Calculated properties

DFT-HSE06 predicts that an In<sub>Hf</sub>-H<sub>i</sub> pair in monoclinic hafnium oxide (P2<sub>1</sub>/c) (M<sub>tot</sub> = 1 μ_B at q = -1, M<sub>tot</sub> = 0 μ_B at q = -2, metastable state at q = -1) (remark: one charge is never the lowest (negative U); the pair isn't bound at some charges; such energies were too low in their lab check) has a vertical luminescence energy for conduction-band electron capture, initial defect charge -1 of 0.61 eV and an optical ionization energy (vertical) for electron detrapping from charge -2 of 4.49 eV.

DD-r2SCAN predicts that Pd<sub>Ti</sub> in rutile titanium dioxide (M<sub>tot</sub> = 1 μ_B at q = -1, M<sub>tot</sub> = 2 μ_B at q = -2) (remark: depends on the cell's size; such values missed their lab check) has a vertical luminescence energy for conduction-band electron capture, initial defect charge -1 of 0.32 eV and an optical ionization energy (vertical) for electron detrapping from charge -2 of 2.56 eV.

HISS predicts that a P<sub>C</sub>-V<sub>C</sub> pair in 4H-silicon carbide (P6<sub>3</sub>mc) (hk configuration on the C sublattice, M = 1 μB (q = +2) and 0 μB (q = +1), metastable geometry in the +2 charge state) (remark: such values missed their lab check) has a vertical luminescence energy for conduction-band electron capture, initial defect charge +2 of 1.73 eV, an optical ionization energy (vertical) for electron detrapping from charge +1 of 3.10 eV, a classical (Franck-Condon) emission energy for radiative hole capture at charge +1 of 0.58 eV and a vertical photoionisation energy for hole release from charge state +2 of 1.95 eV.